With rev-vdW-DF2, we obtain for Rh(hfac)(CO)2 adsorbed on Rh(111) precovered with 10.2 Si per nm² (1.57 nm² cell, hfac: hexafluoroacetylacetonate) (remark: the surface itself rearranges) a nearest-neighbour Rh_ads–Si_surf distance of 2.39 Å, a nearest-neighbour O_ads–Si_surf distance of 1.67 Å, a nearest-neighbour C_ads–Si_surf distance of 2.06 Å, a longest Rh-C bond length in the adsorbate of 1.95 Å, a longest C-O bond length in the adsorbate of 1.47 Å and an internal Rh-O bond length of the adsorbate of 2.22 Å.